Task: estimate the r²SCAN result for a (010)-oriented MgMnBi<sub>2</sub>S<sub>4</sub>Cl<sub>2</sub> surface (C2/m) (thickness t = 7.7 Å) (remark: not the ground state).
Answer: highest spin magnetic moment among all atomic sites 4.429 μ_B

Q: What does HSE give for a neutral Ta vacancy in TaWCr2 (Fm-3m) (32-atom cell, from the pure elements) (remark: doubtful: it includes the strain energy of another functional's geometry)?
A: The ΔE<sub>f</sub> is 5.0 eV.